DFT results

Ge3O3N2 (space group Pbam), wavelength: 248, thickness: 2000, diameter: 50, bias: 3, gap: HSE06, bands: semilocal / a photodiode's simulation (drift-diffusion, with HSE06's gap and AMSET on r²SCAN's bands) / photodiode bandwidth 4.79 GHz / quantum efficiency at 248 nm 100 % / bandwidth-efficiency product 4.79 GHz / saturation current density 476.4 A/cm²
CoAgO2 (space group P63/mmc) / a photodiode's simulation (drift-diffusion, with HSE06's gap and AMSET on r²SCAN+U's bands) (remark: for evenly absorbed light, since the calculation absorbs none) / photodiode bandwidth 3.53 GHz / saturation current density 1046.1 A/cm²
BiSbSe3 (space group Pnma) / a photodiode's simulation (drift-diffusion, with HSE06's gap and carriers and r²SCAN's spectrum) / photodiode bandwidth 3.61 GHz / bandwidth-efficiency product 2.69 GHz / saturation current density 6701.9 A/cm² / quantum efficiency at 940 nm 75 %
InZnCsAs2 (space group C2/m) / a photodiode's simulation (drift-diffusion, with HSE06's gap and carriers and r²SCAN's spectrum) / photodiode bandwidth 8.67 GHz / bandwidth-efficiency product 4.81 GHz / saturation current density 4423.5 A/cm² / quantum efficiency at 940 nm 56 %
SnO (space group P212121), wavelength: 580, thickness: 500, diameter: 5, bias: 0, gap: HSE06, bands: semilocal / a photodiode's simulation (drift-diffusion, with HSE06's gap and AMSET on r²SCAN's bands) / photodiode bandwidth 22.63 GHz / quantum efficiency at 580 nm 99 % / bandwidth-efficiency product 22.44 GHz / saturation current density 2382.4 A/cm²
GaLiO2 (space group P41212), wavelength: 193, thickness: 1200, diameter: 40, bias: 3, gap: HSE06, bands: semilocal / a photodiode's simulation (drift-diffusion, with HSE06's gap and AMSET on r²SCAN's bands) / photodiode bandwidth 20.47 GHz / quantum efficiency at 193 nm 100 % / bandwidth-efficiency product 20.47 GHz / saturation current density 1720.0 A/cm²
V3LaO9 (space group P21/m) / a photodiode's simulation (drift-diffusion, with HSE06's gap and AMSET on r²SCAN's bands) / photodiode bandwidth 0.48 GHz / bandwidth-efficiency product 0.48 GHz / saturation current density 71.8 A/cm² / quantum efficiency at 193 nm 100 %
In4Sc2Na3K3O12 (space group C2/m), wavelength: 248, thickness: 2000, diameter: 50, bias: 3, gap: HSE06, bands: semilocal / a photodiode's simulation (drift-diffusion, with HSE06's gap and AMSET on r²SCAN's bands) / photodiode bandwidth 6.28 GHz / quantum efficiency at 248 nm 100 % / bandwidth-efficiency product 6.28 GHz / saturation current density 502.6 A/cm²
Ga2ZnSiAs4 (space group I-42m) / a photodiode's simulation (drift-diffusion, with HSE06's gap and carriers and r²SCAN's spectrum) (remark: for evenly absorbed light, since the calculation absorbs none) / photodiode bandwidth 67.81 GHz / saturation current density 28065.9 A/cm²
chalcopyrite MgSiAs2 (space group I-42d) / a photodiode's simulation (drift-diffusion, with HSE06's gap and carriers and r²SCAN's spectrum) (remark: for evenly absorbed light, since the calculation absorbs none) / photodiode bandwidth 67.40 GHz / saturation current density 29238.3 A/cm²
CaCs2H4 (space group I4/mmm), wavelength: 248, thickness: 2000, diameter: 50, bias: 3, gap: HSE06, bands: semilocal / a photodiode's simulation (drift-diffusion, with HSE06's gap and AMSET on r²SCAN's bands) / photodiode bandwidth 3.89 GHz / quantum efficiency at 248 nm 100 % / bandwidth-efficiency product 3.89 GHz / saturation current density 195.8 A/cm²
SnMgN2 (space group P4/m), wavelength: 470, thickness: 500, diameter: 20, bias: 1.2, gap: HSE06, bands: semilocal / a photodiode's simulation (drift-diffusion, with HSE06's gap and AMSET on r²SCAN's bands) / photodiode bandwidth 43.54 GHz / quantum efficiency at 470 nm 97 % / bandwidth-efficiency product 42.07 GHz / saturation current density 7765.4 A/cm²
MoO3 (space group P21), wavelength: 355, thickness: 2000, diameter: 50, bias: 3, gap: HSE06, bands: semilocal / a photodiode's simulation (drift-diffusion, with HSE06's gap and AMSET on r²SCAN's bands) / photodiode bandwidth 1.83 GHz / quantum efficiency at 355 nm 100 % / bandwidth-efficiency product 1.82 GHz / saturation current density 1316.0 A/cm²
SnCdSe3 (space group C2221), wavelength: 470, thickness: 400, diameter: 20, bias: 0.8, gap: HSE06, bands: semilocal / a photodiode's simulation (drift-diffusion, with HSE06's gap and AMSET on r²SCAN's bands) / photodiode bandwidth 28.18 GHz / quantum efficiency at 470 nm 100 % / bandwidth-efficiency product 28.05 GHz / saturation current density 4741.2 A/cm²
Zn2BaAs2 (space group Pnma), wavelength: 850, thickness: 1500, diameter: 30, bias: 3, gap: HSE06, bands: hse06 / a photodiode's simulation (drift-diffusion, with HSE06's gap and carriers and r²SCAN's spectrum) / photodiode bandwidth 5.81 GHz / quantum efficiency at 850 nm 99 % / bandwidth-efficiency product 5.74 GHz / saturation current density 829.3 A/cm²
Ga4Cd3HgAs4S4 (space group Pm), wavelength: 530, thickness: 600, diameter: 10, bias: 0.5, gap: HSE06, bands: semilocal / a photodiode's simulation (drift-diffusion, with HSE06's gap and AMSET on r²SCAN's bands) / photodiode bandwidth 64.70 GHz / quantum efficiency at 530 nm 96 % / bandwidth-efficiency product 62.14 GHz / saturation current density 9477.1 A/cm²
IrPSe (space group Pca21), wavelength: 430, thickness: 400, diameter: 20, bias: 0.8, gap: HSE06, bands: semilocal / a photodiode's simulation (drift-diffusion, with HSE06's gap and AMSET on r²SCAN's bands) / photodiode bandwidth 24.57 GHz / quantum efficiency at 430 nm 99 % / bandwidth-efficiency product 24.39 GHz / saturation current density 9001.9 A/cm²
AlMgSbTe (space group Pmn21), wavelength: 355, thickness: 2000, diameter: 80, bias: 5, gap: HSE06, bands: semilocal, shift: 0.83 / a photodiode's simulation (drift-diffusion from r²SCAN+rVV10 and HSE06, with an input set by hand) (remark: with an input set by hand) / photodiode bandwidth 8.59 GHz / quantum efficiency at 355 nm 88 % / bandwidth-efficiency product 7.53 GHz / saturation current density 887.3 A/cm²
perovskite HfSrS3 (space group Pnma), wavelength: 546, thickness: 2000, diameter: 80, bias: 5, gap: HSE06, bands: semilocal / a photodiode's simulation (drift-diffusion, with HSE06's gap and AMSET on r²SCAN's bands) / photodiode bandwidth 2.03 GHz / quantum efficiency at 546 nm 86 % / bandwidth-efficiency product 1.75 GHz / saturation current density 627.5 A/cm²
AuCoO2 (space group R-3m), wavelength: 500, thickness: 600, diameter: 10, bias: 0.5, gap: HSE06, bands: semilocal / a photodiode's simulation (drift-diffusion, with HSE06's gap and AMSET on r²SCAN+U's bands) / photodiode bandwidth 38.08 GHz / quantum efficiency at 500 nm 100 % / bandwidth-efficiency product 38.08 GHz / saturation current density 3226.4 A/cm²
Sn2MgO5 (space group Cmc21), wavelength: 266, thickness: 1000, diameter: 30, bias: 2, gap: HSE06, bands: semilocal / a photodiode's simulation (drift-diffusion, with HSE06's gap and AMSET on r²SCAN's bands) / photodiode bandwidth 20.75 GHz / quantum efficiency at 266 nm 100 % / bandwidth-efficiency product 20.74 GHz / saturation current density 2571.4 A/cm²
CuBS2 (space group Pca21), wavelength: 343, thickness: 2000, diameter: 80, bias: 5, gap: HSE06, bands: semilocal / a photodiode's simulation (drift-diffusion, with HSE06's gap and AMSET on r²SCAN's bands) / photodiode bandwidth 10.68 GHz / quantum efficiency at 343 nm 89 % / bandwidth-efficiency product 9.52 GHz / saturation current density 1199.5 A/cm²
InSiSe3 (space group R-3), wavelength: 470, thickness: 400, diameter: 20, bias: 0.8, gap: HSE06, bands: semilocal / a photodiode's simulation (drift-diffusion, with HSE06's gap and AMSET on r²SCAN's bands) / photodiode bandwidth 26.30 GHz / quantum efficiency at 470 nm 99 % / bandwidth-efficiency product 26.09 GHz / saturation current density 6077.8 A/cm²
Ga2PbO5 (space group Cmcm), wavelength: 355, thickness: 2000, diameter: 80, bias: 5, gap: HSE06, bands: semilocal / a photodiode's simulation (drift-diffusion, with HSE06's gap and AMSET on r²SCAN's bands) / photodiode bandwidth 3.62 GHz / quantum efficiency at 355 nm 100 % / bandwidth-efficiency product 3.62 GHz / saturation current density 962.5 A/cm²
YSbO4 (space group C2/c), wavelength: 193, thickness: 1000, diameter: 30, bias: 2, gap: HSE06, bands: semilocal / a photodiode's simulation (drift-diffusion, with HSE06's gap and AMSET on r²SCAN's bands) / photodiode bandwidth 14.49 GHz / quantum efficiency at 193 nm 100 % / bandwidth-efficiency product 14.49 GHz / saturation current density 2068.2 A/cm²
Ca2In2O5 (space group Cmcm), wavelength: 248, thickness: 2000, diameter: 80, bias: 5, gap: HSE06, bands: semilocal / a photodiode's simulation (drift-diffusion, with HSE06's gap and AMSET on r²SCAN's bands) / photodiode bandwidth 4.76 GHz / quantum efficiency at 248 nm 100 % / bandwidth-efficiency product 4.76 GHz / saturation current density 668.5 A/cm²
hexagonal Al2BaO4 (space group P63), wavelength: 193, thickness: 2000, diameter: 50, bias: 3, gap: HSE06, bands: semilocal / a photodiode's simulation (drift-diffusion, with HSE06's gap and AMSET on r²SCAN's bands) (remark: without piezoelectric scattering) / photodiode bandwidth 0.06 GHz / bandwidth-efficiency product 0.02 GHz / saturation current density 16.1 A/cm²
MgIn2Te4 (space group R-3m), wavelength: 850, thickness: 1500, diameter: 30, bias: 3, gap: HSE06, bands: hse06 / a photodiode's simulation (drift-diffusion, with HSE06's gap and carriers and r²SCAN's spectrum) / photodiode bandwidth 11.53 GHz / quantum efficiency at 850 nm 96 % / bandwidth-efficiency product 11.08 GHz / saturation current density 1128.7 A/cm²
Sc4In2O9 (space group P-3c1), wavelength: 213, thickness: 1200, diameter: 40, bias: 3, gap: HSE06, bands: semilocal / a photodiode's simulation (drift-diffusion, with HSE06's gap and AMSET on r²SCAN's bands) / photodiode bandwidth 14.02 GHz / quantum efficiency at 213 nm 100 % / bandwidth-efficiency product 14.02 GHz / saturation current density 3322.9 A/cm²
RhSbSe (space group P213), wavelength: 980, thickness: 1000, diameter: 20, bias: 1, gap: HSE06, bands: hse06, shift: -0.5 / a photodiode's simulation (drift-diffusion from r²SCAN+rVV10 and HSE06, with an input set by hand) (remark: with an input set by hand) / photodiode bandwidth 14.37 GHz / quantum efficiency at 980 nm 100 % / bandwidth-efficiency product 14.37 GHz / saturation current density 1207.0 A/cm²
GaInMgTe2Se2 (space group C2), wavelength: 430, thickness: 400, diameter: 20, bias: 0.8, gap: HSE06, bands: semilocal / a photodiode's simulation (drift-diffusion, with HSE06's gap and AMSET on r²SCAN's bands) / photodiode bandwidth 38.96 GHz / quantum efficiency at 430 nm 100 % / bandwidth-efficiency product 38.95 GHz / saturation current density 6252.4 A/cm²
K2Sn2O3 (space group R32), wavelength: 580, thickness: 600, diameter: 10, bias: 0.5, gap: HSE06, bands: semilocal / a photodiode's simulation (drift-diffusion, with HSE06's gap and AMSET on r²SCAN's bands) (remark: without piezoelectric scattering) / photodiode bandwidth 17.96 GHz / bandwidth-efficiency product 17.45 GHz / saturation current density 2548.5 A/cm²